Simulation summary

Al$_{3}$As$_{2}$Sb [I$\bar{4}$m2], (100) surface, 8.3 Å thick layer; DFT (PBEsol) (remark: doubtful: it includes the strain energy of another functional's geometry); surface energy 0.70 J/m²
wolframite-type indium vanadate, (010) surface, 11.5 Å thick layer; DFT (PBE); surface energy 0.44 J/m²
L10 iron platinum, (110) surface, 5.7 Å thick layer; WC (remark: doubtful: it includes the strain energy of another functional's geometry); surface energy 2.50 J/m²
Al$_{4}$GaPAs$_{4}$ [R3m], (11$\bar{2}$0) surface, 6.0 Å thick layer; PBEsol+D3(BJ)-ATM; surface energy 1.10 J/m²
Au$_{2}$Ag [Immm], (010) surface, 8.2 Å thick layer; DFT (PBEsol); surface energy 1.19 J/m²
InAgAu [F$\bar{4}$3m], (110) surface, 9.0 Å thick layer; PET-OMat-S (machine-learned potential); surface energy 0.58 J/m²
Sr2HfSiO6 [Fm-3m], (110) surface, 8.2 Å film; DFT (PBEsol); surface energy 2.44 J/m²
WTaC [P3m1], (11$\bar{2}$0) surface, 9.2 Å thick layer; r2SCAN+rVV10; surface energy 4.02 J/m²
wurtzite zinc sulphide [P6$_{3}$mc], (11$\bar{2}$0) surface, 7.7 Å thick layer; r2SCAN+rVV10; surface energy 0.63 J/m²
ZnTe (zinc telluride) [F$\bar{4}$3m], (110) surface, 8.7 Å thick layer; PET-MAD-S 1.6 (machine-learned potential); surface energy 0.35 J/m² [experiment: surface energy 0.56 J/m² ((110) face, fracture energy, fracture experiments)]
InTlLi$_{5}$ [R3m], (11$\bar{2}$0) surface, 11.4 Å thick layer; PET-OMat-S (machine-learned potential); surface energy 0.60 J/m²
WV$_{2}$Ge$_{6}$ [C222], (001) surface, 19.9 Å thick layer; DFT (PBE); surface energy 1.32 J/m²
Al$_{3}$PAsSb [Cm], (010) surface, 6.1 Å thick layer; PET-OMAD-S+D3(BJ) (machine-learned potential); surface energy 1.04 J/m²
Nb$_{2}$CN [Imm2], (100) surface, 7.5 Å thick layer; PET-OMAD-S (machine-learned potential); surface energy 2.82 J/m²
ZrO2 [P42/nmc], (100) surface, 7.2 Å film; PET-OMAD-S (machine-learned potential); surface energy 1.12 J/m² [experiment: ZrO2 (tetragonal, P42/nmc): mean surface energy 0.9 J/m² (powder, nanostructure, surface enthalpy, nanocrystalline, area from XRD crystallite size, oxide melt solution calorimetry)]
rock salt silver chloride, (001) surface, 21.8 Å thick layer; r2SCAN meta-GGA; surface energy 0.23 J/m²
B31 manganese phosphide, (100) surface, 7.8 Å thick layer; DFT (PBE); surface energy 2.44 J/m²
WTa [Cmmm], (010) surface, 11.4 Å thick layer; EAM (force field); surface energy 2.26 J/m²
Co$_{3}$Fe [P$\bar{6}$m2], (11$\bar{2}$0) surface, 4.9 Å thick layer; CHGNet 0.3.0 (machine-learned potential); surface energy 1.76 J/m²
AlInN2 [P4/mmm], (110) surface, 4.4 Å film; DFT (PBEsol); surface energy 0.88 J/m²
CeNi2Ge2 (cerium nickel germanide) [#139], (100)-oriented surface, 8.2 Å film; r2SCAN meta-GGA (remark: doubtful: it includes the strain energy of another functional's geometry); surface energy 1.53 J/m²
wurtzite gallium antimonide [P6$_{3}$mc], (11$\bar{2}$0) surface, 8.6 Å thick layer; DFT (PBEsol); surface energy 0.48 J/m²
layered hexagonal AlN [P63/mmc], (11-20) surface, 6.6 Å film; RPBE (remark: doubtful: it includes the strain energy of another functional's geometry); surface energy 1.72 J/m²
bcc gold, (110) surface, 6.9 Å thick layer; PET-OMat-S (machine-learned potential); surface energy 0.80 J/m² [experiment: Au (fcc, Fm-3m): mean surface energy 1.4 J/m²]
omega-zirconium, (0001) surface, 11.5 Å thick layer; r2SCAN meta-GGA (remark: doubtful: it includes the strain energy of another functional's geometry); surface energy 2.17 J/m² [experiment: Zr (α (hcp), P63/mmc): mean surface energy 1.9 J/m²]
PtHfGe$_{2}$ [Pmn2$_{1}$], (010) surface, 11.7 Å thick layer; DFT (PBE); surface energy 1.24 J/m²
CuRbTe [P4/nmm], (100) surface, 4.7 Å thick layer; DFT (PBEsol) (remark: doubtful: it includes the strain energy of another functional's geometry); surface energy 0.21 J/m²
InSc$_{2}$N$_{3}$ [C2/m], (100) surface, 4.7 Å thick layer; DFT (PBE) (remark: doubtful: it includes the strain energy of another functional's geometry); surface energy 2.24 J/m²
chalcopyrite copper aluminum ditelluride, (110) surface, 8.6 Å thick layer; DFT (PBE); surface energy 0.32 J/m²
body-centered cubic tungsten, (110) surface, 4.5 Å thick layer; WC (remark: doubtful: it includes the strain energy of another functional's geometry); surface energy 3.35 J/m² [experiment: W (Im-3m): mean surface energy 2.9 J/m² (crystal-vapor)]
Co$_{2}$CaAs$_{2}$ [I4/mmm], (101) surface, 11.0 Å thick layer; DFT (PBEsol); surface energy 1.22 J/m²
PtCu [P4mm], (110) surface, 7.7 Å film; DFT-LDA; surface energy 2.32 J/m²